Simulation summary

Q: What does r²SCAN+U give for WYO$_4$ (space group Cmmm)?
A: The calculated direct band gap is 2.47 eV and the calculated band gap including spin-orbit coupling is 1.92 eV.